Formula & Case & Functional & Remark & Distance from the vacancy to the nearest N atom [angstrom] & Distance of the 2nd closest N atom from the vacancy site [angstrom] & Distance of the 3rd through 4th nearest nitrogen atoms from the vacant lattice site [angstrom] \\
\hline
beta-Si$_3$N$_4$ & V_Si, charge -4 & DFT (r2SCAN) & a lower structure may have been missed; this charge state may not be the stable one & 1.82 & 1.87 & 1.94 \\